gaseous TeMe(CF3)⁻, doublet, anion of: methyl(trifluoromethyl)tellurium by ωB97X-D3(BJ) => shortest central atom–ligand distance d(Te–C) 2.148 Å, max. central atom-ligand distance d(Te-C) 2.647 Å, ∠C–Te–C 78 °
gaseous TeMe(tBu) by PBE0-D3(BJ) => r$_{min}$(Te–C), centre to ligand 2.136 Å, r$_{max}$(Te–C), central atom to ligand 2.185 Å, intrinsic atomic orbital partial charge on the central tellurium 0.23 e, Bader charge of the central Te atom 0.37 e
gaseous TeEt2⁻, doublet, in loosely held pieces, anion of: diethyltellurium by ωB97X-D3(BJ) (remark: the ion is at best metastable) => shortest Te–C distance 2.165 Å